Calculated properties

With DFT-r2SCAN, we obtain for PbHgTeSe in Cm a mass per unit volume of 7.064 g/cm^3, a mean NN distance of 2.799 Å, a unit-cell edge length a of 13.85 Å, a lattice parameter b of 4.633 Å, a c-axis lattice parameter of 9.220 Å and a β angle of the conventional unit cell of 102.4 degrees.